Calculated properties

Crystal & Case & Functional & Remark & Result \\
\hline
splitting of the Ge-Ge bond by aqueous F⁻ in the Ge(GeH3)(OH)2-GeH3 cluster representing germanium & no explicit water beyond the model, etchant concentration 1 mol·L⁻¹, associative mechanism & ωB97M-V/SMD//B3LYP-D4 & this method missed its lab check; the change with temperature is unreliable; with so few waters the barrier may be far off; ωB97M-V's barriers for Ge and SiGe are far above those from measured etch rates & ΔG‡ at 80 °C (maximum rise in G from the reactants or any prior minimum) 71.9 kJ/mol; log10(k_Eyring/s⁻¹) per bond at 80 °C with 1 mol/L etchant 2.2 \\
the aqueous cleavage of the In-O bond of In(OH)2(H2O)-OZn(OH)(H2O)2 (a cluster model of an oxide of In, Ga, Zn or Sn, such as IGZO or ITO) by H2O2 (keeping its O-O bond) & 3 further explicit waters, etchant at 1 mol/L, a path on which the metal first binds the new group & ωB97M-V/SMD//B3LYP-D4 & this method missed its lab check; the change with temperature is unreliable; the metal has fewer neighbors than in many solids, so may react far more easily than its film; the metal may hold too few waters; ωB97M-V's barriers on metals are below measured ones; forms with a further bridge, which can be much lower, were left out & ΔG‡ at 80 °C (maximum rise in G from the reactants or any prior minimum) 30.9 kJ/mol; log10(k_Eyring/s⁻¹) per bond at 80 °C with 1 mol/L etchant 8.3 \\
acid hydrolysis of the Si–H bond in SiF3-H by aqueous H3O⁺ & 3 additional explicit water molecules, 1 M etchant, associative mechanism & ωB97M-V/SMD//B3LYP-D4 & this method missed its lab check; the change with temperature is unreliable; probably too high, as the hydronium must stay beside the bond & ΔG‡ at 80 °C (maximum rise in G from the reactants or any prior minimum) 116.5 kJ/mol; log10(k_Eyring/s⁻¹) per bond at 80 °C with 1 mol/L etchant -4.4; ΔG‡ at 160 °C (maximum rise in G from the reactants or any prior minimum) 132.5 kJ/mol; log10(k_Eyring/s⁻¹) per bond at 160 °C with 1 mol/L etchant -3.0 \\
the aqueous cleavage of the Si-P bond of SiH2(OH)-PH2 (a cluster model of phosphorus-doped silicon) by F⁻ with NH4⁺ & 3 further explicit waters, etchant at 1 mol/L, its parts already together, associative path & ωB97M-V/SMD//B3LYP-D4 & this method missed its lab check; the change with temperature is unreliable & ΔG‡ at 80 °C (maximum rise in G from the reactants or any prior minimum) 52.2 kJ/mol; log10 of the reaction rate per bond in 1/s from the Eyring equation at 80 °C with the preassociated etchant complex at 1 M 5.1 \\
aqueous-phase Si–N bond breaking by NH3 in silicon nitride modeled by the Si(NHSiH3)3-NH2 cluster & 3 additional explicit water molecules, 1 M etchant, associative mechanism & ωB97M-V/SMD//B3LYP-D4 & this method missed its lab check; the change with temperature is unreliable; ωB97M-V's Si-N barriers are far below those from measured etch rates & ΔG‡ at 80 °C (maximum rise in G from the reactants or any prior minimum) 86.5 kJ/mol; log10(k_Eyring/s⁻¹) per bond at 80 °C with 1 mol/L etchant 0.1 \\
aqueous cleavage of the Si-O bond of SiH-O at a corner of the cage Si4O6, whose other corners bear H (a cluster model of hydrogen silsesquioxane) by F⁻ & 3 additional explicit water molecules, 1 M etchant, associative mechanism & ωB97M-V/SMD//B3LYP-D4 & this method missed its lab check; the change with temperature is unreliable; rough, as its top isn't a saddle & ΔG‡ at 80 °C (maximum rise in G from the reactants or any prior minimum) 49.3 kJ/mol; log10(k_Eyring/s⁻¹) per bond at 80 °C with 1 mol/L etchant 5.6 \\
Si–Ge bond oxidation in Si(OH)2F-GeH3 (SiGe cluster model) by aqueous H2O2 & microsolvated by 3 additional H2O, c(etchant) = 1 mol/L, oxidation in multiple steps & ωB97M-V/SMD//B3LYP-D4 & this method missed its lab check; the change with temperature is unreliable; ωB97M-V's barriers for Ge and SiGe are far above those from measured etch rates & ΔG‡ at 80 °C (maximum rise in G from the reactants or any prior minimum) 96.7 kJ/mol; log10(k_Eyring/s⁻¹) per bond at 80 °C with 1 mol/L etchant -1.4 \\
Zr-O bond breaking by OH⁻(aq) in ZrO2 modeled as a ZrF3-OZr(OH)3 cluster & extra explicit H2O: 3, etchant: 1 mol/L, reaction type: hydrolysis & ωB97M-V/SMD//B3LYP-D4 & this method missed its lab check; the change with temperature is unreliable; the metal has fewer neighbors than in many solids, so may react far more easily than its film; the metal may hold too few waters; ωB97M-V's barriers on metals are below measured ones; forms with a further bridge, which can be much lower, were left out & ΔG‡ at 80 °C (maximum rise in G from the reactants or any prior minimum) 62.5 kJ/mol; log10(k_Eyring/s⁻¹) per bond at 80 °C with 1 mol/L etchant 3.6 \\
Al–P bond oxidation in Al(OH)2(H2O)-PH2 (AlP cluster model) by aqueous Br2 & microsolvated by 3 additional H2O, c(etchant) = 1 mol/L, oxidation in multiple steps & ωB97M-V/SMD//B3LYP-D4 & this method missed its lab check; the change with temperature is unreliable; rough, as its top isn't a saddle; the metal has fewer neighbors than in many solids, so may react far more easily than its film; the metal may hold too few waters; ωB97M-V's barriers on metals are below measured ones & ΔG‡ at 80 °C (maximum rise in G from the reactants or any prior minimum) 16.0 kJ/mol; log10(k_Eyring/s⁻¹) per bond at 80 °C with 1 mol/L etchant 10.5 \\
aqueous InF2(H2O)-NHIn(OH)2(H2O) + H3PO4 reaction (In–N cleavage, InN cluster model) & 3 additional explicit H₂O, etchant at 1 mol L⁻¹, path starting with binding of the new group at the metal center & ωB97M-V/SMD//B3LYP-D4 & this method missed its lab check; the change with temperature is unreliable; the metal has fewer neighbors than in many solids, so may react far more easily than its film; the metal may hold too few waters; ωB97M-V's barriers on metals are below measured ones; forms with a further bridge, which can be much lower, were left out & ΔG‡ at 80 °C (maximum rise in G from the reactants or any prior on- or off-path minimum) 87.8 kJ/mol; log10(k_Eyring/s⁻¹) per bond at 80 °C with 1 mol/L etchant -0.1; ΔG‡ at 160 °C (maximum rise in G from the reactants or any prior on- or off-path minimum) 90.7 kJ/mol; log10(k_Eyring/s⁻¹) per bond at 160 °C with 1 mol/L etchant 2.0 \\
aqueous cleavage of the Si-O bond of Si(CH=CH2)(CH3)2-OSiH3 (a cluster model of a silylated oxide or low-k film) by acid hydrolysis with H3O⁺ & with 3 extra water molecules treated explicitly, 1 mol L⁻¹ etchant, direct pathway involving no adduct & ωB97M-V/SMD//B3LYP-D4 & this method missed its lab check; the change with temperature is unreliable; probably too high, as the hydronium must stay beside the bond & ΔG‡ at 80 °C (maximum rise in G from the reactants or any prior minimum) 99.9 kJ/mol; log10(k_Eyring/s⁻¹) per bond at 80 °C with 1 mol/L etchant -1.9; ΔG‡ at 160 °C (maximum rise in G from the reactants or any prior minimum) 112.2 kJ/mol; log10(k_Eyring/s⁻¹) per bond at 160 °C with 1 mol/L etchant -0.6 \\
aqueous cleavage of the Si-O bond of Si(OH)-O at a corner of the cube Si8O12, whose other corners bear H (a cluster model of SiO2) by HF & 3 additional explicit water molecules, 1 M etchant, associative mechanism & ωB97M-V/SMD//B3LYP-D4 & this method missed its lab check; the change with temperature is unreliable & ΔG‡ at 80 °C (maximum rise in G from the reactants or any prior minimum) 73.0 kJ/mol; log10(k_Eyring/s⁻¹) per bond at 80 °C with 1 mol/L etchant 2.1 \\
the aqueous cleavage of the Si-N bond of Si(NH2)F2-NHSiH3 (a cluster model of silicon nitride) by HO2⁻ (keeping its O-O bond) & 3 further explicit waters, etchant at 1 mol/L, associative path & ωB97M-V/SMD//B3LYP-D4 & this method missed its lab check; the change with temperature is unreliable; ωB97M-V's Si-N barriers are far below those from measured etch rates & ΔG‡ at 80 °C (maximum rise in G from the reactants or any prior minimum) 40.9 kJ/mol; log10(k_Eyring/s⁻¹) per bond at 80 °C with 1 mol/L etchant 6.8 \\
the aqueous cleavage of the Si-O bond of SiF-O at a bridgehead of the cage Si(OSiH2O)3SiH (a cluster model of SiO2) by HF with H3O⁺ & 3 further explicit waters, etchant at 1 mol/L, its parts already together, associative path & ωB97M-V/SMD//B3LYP-D4 & this method missed its lab check; the change with temperature is unreliable & ΔG‡ at 80 °C (maximum rise in G from the reactants or any prior minimum) 77.3 kJ/mol; log10 of the reaction rate per bond in 1/s from the Eyring equation at 80 °C with the preassociated etchant complex at 1 M 1.4 \\
the aqueous cleavage of the Al-N bond of AlCl2(H2O)-NHAl(OH)2(H2O) (a cluster model of AlN) by F⁻ & 3 further explicit waters, etchant at 1 mol/L, a path on which the metal first binds the new group & ωB97M-V/SMD//B3LYP-D4 & this method missed its lab check; the change with temperature is unreliable; the metal has fewer neighbors than in many solids, so may react far more easily than its film; the metal may hold too few waters; ωB97M-V's barriers on metals are below measured ones; forms with a further bridge, which can be much lower, were left out & ΔG‡ at 80 °C (maximum rise in G from the reactants or any prior minimum) 57.6 kJ/mol; log10(k_Eyring/s⁻¹) per bond at 80 °C with 1 mol/L etchant 4.4 \\
aqueous H2O2 oxidation, with HF participating, of the Ge–Si bond in a cluster mimicking SiGe (GeH(SiH3)2-SiH3) & 3 extra explicit H2O, preassociated etchant at 1 mol/L, multistep oxidation & ωB97M-V/SMD//B3LYP-D4 & this method missed its lab check; the change with temperature is unreliable; ωB97M-V's barriers for Ge and SiGe are far above those from measured etch rates & ΔG‡ at 80 °C (maximum rise in G from the reactants or any prior minimum) 136.5 kJ/mol; log10 of the reaction rate per bond in 1/s from the Eyring equation at 80 °C with the preassociated etchant complex at 1 M -7.3 \\
aqueous cleavage of the Ti-N bond of Ti(NH2)3-NHTi(NH2)3 (a cluster model of a nitrogen-rich nitride of Ti) by HF with H3O⁺ & pathway with the new ligand coordinating to the metal first, 3 additional explicit waters, preformed etchant complex at 1 mol/L & ωB97M-V/SMD//B3LYP-D4 & this method missed its lab check; the change with temperature is unreliable; the metal has fewer neighbors than in many solids, so may react far more easily than its film; the metal may hold too few waters; ωB97M-V's barriers on metals are below measured ones; forms with a further bridge, which can be much lower, were left out & ΔG‡ at 80 °C (maximum rise in G from the reactants or any prior minimum) 50.9 kJ/mol; log10 of the reaction rate per bond in 1/s from the Eyring equation at 80 °C with the preassociated etchant complex at 1 M 5.3 \\
Si–O bond-breaking reaction of the SiO2 model cluster Si(OSiH3)2(OH)-OH with HF and H3PO4 in water & 3 additional explicit water molecules, 1 M preassociated etchant, associative pathway & ωB97M-V/SMD//B3LYP-D4 & this method missed its lab check; the change with temperature is unreliable & ΔG‡ at 80 °C (maximum rise in G from the reactants or any prior minimum) 72.6 kJ/mol; log10 of the reaction rate per bond in 1/s from the Eyring equation at 80 °C with the preassociated etchant complex at 1 M 2.1; ΔG‡ at 160 °C (maximum rise in G from the reactants or any prior minimum) 91.6 kJ/mol; log10 of the reaction rate per bond in 1/s from the Eyring equation at 160 °C with the preassociated etchant complex at 1 M 1.9 \\
the aqueous cleavage of the Si-O bond of Si(OH)2F-OSiH3 (a cluster model of SiO2) by HF2⁻ & no further explicit waters, etchant at 1 mol/L, associative path & ωB97M-V/SMD//B3LYP-D4 & this method missed its lab check; the change with temperature is unreliable; with so few waters the barrier may be far off & ΔG‡ at 80 °C (maximum rise in G from the reactants or any prior minimum) 35.2 kJ/mol; log10(k_Eyring/s⁻¹) per bond at 80 °C with 1 mol/L etchant 7.7 \\
oxidation of the Si-Si bond in the silicon cluster model SiF3-SiH3 by aqueous H2O2/HCl & 3 extra explicit H2O, preassociated etchant at 1 mol/L, multistep oxidation & ωB97M-V/SMD//B3LYP-D4 & this method missed its lab check; the change with temperature is unreliable & ΔG‡ at 80 °C (maximum rise in G from the reactants or any prior minimum) 74.1 kJ/mol; log10 of the reaction rate per bond in 1/s from the Eyring equation at 80 °C with the preassociated etchant complex at 1 M 1.9 \\
Zr-N bond breaking by aqueous HCl etchant on surface-oxidized Zr nitride (surface cluster model Zr(OH)3-NH2) & pathway with the new ligand coordinating to the metal first, 3 additional explicit waters, preformed etchant complex at 1 mol/L & ωB97M-V/SMD//B3LYP-D4 & this method missed its lab check; the change with temperature is unreliable; the metal has fewer neighbors than in many solids, so may react far more easily than its film; the metal may hold too few waters; ωB97M-V's barriers on metals are below measured ones & ΔG‡ at 80 °C (maximum rise in G from the reactants or any prior minimum) 51.6 kJ/mol; log10 of the reaction rate per bond in 1/s from the Eyring equation at 80 °C with the preassociated etchant complex at 1 M 5.2 \\
cleavage of the Si–O bond in the cluster model Si(NH2)2(OH)–OSiH3 of silicon oxynitride by two HF in water & 3 additional explicit water molecules, 1 M preassociated etchant, associative pathway & ωB97M-V/SMD//B3LYP-D4 & this method missed its lab check; the change with temperature is unreliable; probably overstates the barrier, as another protonated group would leave first & ΔG‡ at 80 °C (maximum rise in G from the reactants or any prior on- or off-path minimum) 86.9 kJ/mol; log10 of the reaction rate per bond in 1/s from the Eyring equation at 80 °C with the preassociated etchant complex at 1 M 0.0 \\
the aqueous cleavage of the Si-O bond of Si(OSiH3)(OH)F-OSiH3 (a cluster model of SiO2) by OH⁻ with N(CH3)4⁺ & 3 further explicit waters, etchant at 1 mol/L, its parts already together, associative path & ωB97M-V/SMD//B3LYP-D4 & this method missed its lab check; the change with temperature is unreliable & ΔG‡ at 80 °C (maximum rise in G from the reactants or any prior minimum) 61.3 kJ/mol; log10 of the reaction rate per bond in 1/s from the Eyring equation at 80 °C with the preassociated etchant complex at 1 M 3.8 \\
OH⁻ cleavage of the Si–H bond of SiH2(NH2)–H in water, a hydrogen-rich nitride or polysilazane cluster model & 3 additional explicit water molecules, 1 M etchant, associative mechanism & ωB97M-V/SMD//B3LYP-D4 & this method missed its lab check; the change with temperature is unreliable & ΔG‡ at 80 °C (maximum rise in G from the reactants or any prior minimum) 54.4 kJ/mol; log10(k_Eyring/s⁻¹) per bond at 80 °C with 1 mol/L etchant 4.8 \\